{"formula": "hexagonal lutetium yttrium gallium nitride (Lu3Y2GaN6)", "sg": "P-6m2", "xc": "LDA", "electron band mass [m_e]": 0.44}
{"formula": "monoclinic Ra3Sr3SO5", "sg": "Cm", "xc": "PBEsol", "remark": "doubtful", "electron band mass [m_e]": 0.29}
{"formula": "monoclinic copper aluminum gallium oxide (Cu3AlGa2O6)", "sg": "C2/m", "xc": "HSE06", "electron band mass [m_e]": 0.52}
{"formula": "monoclinic strontium titanium zirconium oxide (Sr2TiZrO6)", "sg": "C2/m", "xc": "PBEsol", "electron band mass [m_e]": 0.70}
{"formula": "rhombohedral silver calcium lead bromide (Ag2CaPbBr6)", "sg": "R3", "xc": "PBEsol", "electron band mass [m_e]": 0.84}
{"formula": "tetragonal ordered SrS0.25Se0.75", "sg": "P4/mmm", "xc": "r2SCAN", "remark": "doubtful", "electron band mass [m_e]": 0.40}
{"formula": "SrSn2Br5Cl", "sg": "Cm", "xc": "PBEsol", "electron band mass [m_e]": 0.88}
{"formula": "trigonal cesium strontium thallium iodide (CsSrTlI6)", "sg": "P312", "xc": "PBEsol", "electron band mass [m_e]": 0.66}
{"formula": "K2MgZn2Se4", "sg": "C2/m", "xc": "PBEsol", "electron band mass [m_e]": 0.19}
{"formula": "monoclinic Cs2Na3LiSbAs", "sg": "Pm", "xc": "r2SCAN", "electron band mass [m_e]": 0.17}
{"formula": "tetragonal lithium zinc fluoride (Li2ZnF4)", "sg": "I4/mmm", "xc": "r2SCAN", "electron band mass [m_e]": 0.66}
{"formula": "rhombohedral calcium lanthanum niobium oxide (Ca2LaNbO6)", "sg": "R3", "xc": "WC", "remark": "doubtful", "electron band mass [m_e]": 2.56}
{"formula": "KRbSiF2Cl4", "sg": "Cm", "xc": "WC", "electron band mass [m_e]": 0.77}
{"formula": "KTlI2", "sg": "R3m", "xc": "HSE06", "electron band mass [m_e]": 0.37}
{"formula": "tetragonal calcium zinc oxide (CaZn3O4)", "sg": "P-4m2", "xc": "BLYP", "electron band mass [m_e]": 0.25}
{"formula": "hexagonal cesium silver telluride (CsAgTe)", "sg": "P-6m2", "xc": "PBEsol", "electron band mass [m_e]": 0.08}
{"formula": "rhombohedral CaMgS2O8", "sg": "R-3", "xc": "r2SCAN+D3(BJ)", "electron band mass [m_e]": 1.60}
{"formula": "monoclinic lithium calcium iodide (Li2CaI4)", "sg": "C2/m", "xc": "r2SCAN+D3(BJ)-ATM", "electron band mass [m_e]": 0.77}
{"formula": "Li7AgO4", "sg": "P-43m", "xc": "PBEsol", "electron band mass [m_e]": 0.57}
{"formula": "Na2ZrF6", "sg": "P-31m", "xc": "AM05", "remark": "doubtful", "electron band mass [m_e]": 6.08}
{"formula": "orthorhombic SrAl2Te2Se2", "sg": "Pnc2", "xc": "r2SCAN", "electron band mass [m_e]": 0.42}
{"formula": "rhombohedral barium cadmium bismuth bromide (BaCdBiBr)", "sg": "R-3m", "xc": "HSE06", "remark": "doubtful: the gap is so narrow that the bands may be inverted", "electron band mass [m_e]": 0.07}
{"formula": "orthorhombic IrPTe", "sg": "Pca2_1", "xc": "r2SCAN", "electron band mass [m_e]": 0.61}
{"formula": "cubic Cu6AsN", "sg": "Fm-3m", "xc": "AM05", "electron band mass [m_e]": 0.27}